First-principles data

According to r²SCAN, Li3Sn2 [P2_1/m] has a ħω_p of 4.73 eV, a v_F,rms of 10.1 ×10⁵ m/s, a ρ_0λ product of 23.2 ×10⁻¹⁶ Ω m², a minimum unscreened plasma frequency of 2.08 eV, a max. plasma freq. of 6.21 eV and a product of bulk resistivity and mean free path (ρ_0λ) along the optimal axis of 13.7 ×10⁻¹⁶ Ω m². According to r2SCAN shifted to the HSE06 gap, Sr5Ag2O8 [I4/mmm] has a theoretical optical absorption onset relative to E_g of 0.69 eV, a photon energy hν at the 10 per micron onset of direct absorption of 3.53 eV, a direct-transition absorption coefficient α(589 nm) of 0.00 per μm and a photovoltaic efficiency limit of a 0.5 μm film from direct optical transitions of 5.2 %.